Computed values

compound  space group  system  method  remark  result
MgCd2ZnO4  Pm  -  RPBE  -  theoretical E_gap 0.74 eV
V3As2Se3  P-62m  -  DFT (PBE)  doubtful: it includes the strain energy of another functional's geometry  ΔHf -0.23 eV/atom
Co3NiSi8  I4/mmm  +1.5% biaxial strain in the (001) plane  SevenNet-l3i5 (machine-learned potential)  -  energy difference ΔE with respect to the unstrained lattice 2.264 meV/atom; avg. in-plane stress (+ = tension) 1.931 GPa
Mg3ZnO4  C2/m  -  optB88-vdW  -  volume 9.7 A^3/atom
BN  -  nanosheet  DFT (PBE)  -  theoretical E_gap 4.67 eV
CdZnSn2O6  R3  R3 site ordering, fraction of unlike pairs = 54%  DFT (PBE)  doubtful: it includes the strain energy of another functional's geometry  relative energy taking the R3 atomic ordering with 46% unlike-species pairs as zero 34.69 meV/atom
Ta3NbC3Si  Immm  -  LAK  doubtful: it includes the strain energy of another functional's geometry  ΔHf -0.19 eV/atom
Li2Zn2GaSb  Pm  -1.2% biaxial strain in the (001) plane  DFT (PBE)  -  theoretical E_gap 0.00 eV